{"formula": "transition state for F diffusion into Si-terminated Mo3Si(110)", "case": "between the most stable adsorbed and absorbed (≤ 2.15 Å deep) states of F, at 1.5 atoms/nm²", "xc": "rev-vdW-DF2", "remark": "the saddle leads to a state with a displaced host atom", "smaller of the two fluorine normal-mode frequencies transverse to the reaction path with the host immobilized [cm-1]": 200, "frozen-host vibration frequency of the fluorine atom for the harder of its two modes transverse to the path [cm-1]": 279}
{"formula": "an extra F atom in amorphous TaN", "case": "in one cell, at the most stable site, with nearby atoms Ta 2.11, Ta 2.12, Ta 2.49 Å away", "xc": "r²SCAN", "remark": "a learned potential made the glass", "lowest of the three local vibrational mode (LVM) frequencies of F in the frozen host [cm-1]": 244, "ν_2 of F (fixed host, ν_1 ≤ ν_2 ≤ ν_3) [cm-1]": 286, "highest of the three local vibrational mode (LVM) frequencies of F in the frozen host [cm-1]": 468}